Simulation summary

r2SCAN+rVV10 predicts that Tl3SbS3 (R3m) has a density of 7.13 g/cm3, a formation energy with respect to competing phases of -8 meV atom⁻¹ and a cohesive energy of the solid of 3.15 eV atom⁻¹.
r²SCAN gives rubidium ferrite (Fd-3m) a density of 3.85 g/cm3, a formation energy with respect to competing phases of 73 meV atom⁻¹ and a cohesive energy of the solid of 4.48 eV atom⁻¹.